Computed values

MACE-MPA-0 (machine-learned potential) gives YAgO₂ in P6̄m2 (input structure in space group P6̄m2) an elastic constant C44 of 28.18 GPa and a Poisson's ratio (Hill average) of 0.417.
MACE-MPA-0 (machine-learned potential) gives Sc₃PO₇ in R3m a bulk modulus of 112 GPa.
PW91 gives ordered Rb₀.₅K₀.₅Cl in P4/mmm (+1.5% axial strain in the [100] direction) an energy relative to the unstrained cell of 0.430 meV/atom and a uniaxial stress, positive in tension of 0.259 GPa.
PBE predicts that Cr2MoO9 in Cmmm has a volume of 13.7 Å³ per atom.
PBEsol gives Hf₃Sn₃N₈ in R3̄m (+2% isotropic strain within the (112̄0) plane) a volume of 13.5 Å³ per atom.
PET-OMAD-S (machine-learned potential) gives Cd6MgSeTe6 in Cm a lowest optical phonon at the zone centre (negative if imaginary) of 28.26 cm⁻¹.
r²SCAN gives ordered MgS₀.₅Se₀.₅ in P4̄m2 (+1.2% isotropic strain within the (001) plane) a volume of 24.5 Å³ per atom.
PBEsol gives BaNbAg₂Sb₄ in P4mm a volume of 25.6 Å³ per atom.
HSE06 gives CuPt-ordered In₀.₅Ga₀.₅As in R3m a calculated smallest direct gap of 0.479 eV. Experiment gives In0.5Ga0.5As (alloy, F-43m) a band gap of 0.75 eV.
PET-OMat-S (machine-learned potential) gives barium tritelluride in P4̄2₁m (+2.4% axial strain in the [100] direction) an energy relative to the unstrained cell of 1.316 meV/atom and a uniaxial stress, positive in tension of 0.519 GPa.
PBE+U predicts that ordered Ba₀.₅Sr₀.₅TiO₃ in Pm (remark: doubtful) has a volume of 12.8 Å³ per atom.
r²SCAN gives BaSrTiSnO₆ in Pmmm (under 2.5 GPa) (remark: doubtful) a mean electron mass of 3.34 electron masses.